DFT results

MgInAlO4 (space group R3m, #160), neutral antisite magnesium on the aluminum sublattice (Mg_Al), 28-site supercell
functional: PBE+D3
cell spin magnetic moment: 1 Bohr magnetons
highest spin moment of any atom: 0.151 Bohr magnetons

(100) AlTaO4 surface (space group I-4m2, #119), 3.8 Å thick layer
functional: DFT (LDA)
mean nearest-neighbor separation: 1.845 angstrom
z_max − z_min of the slab's atomic positions: 2.931 angstrom
shortest interatomic distance d_min: 1.820 angstrom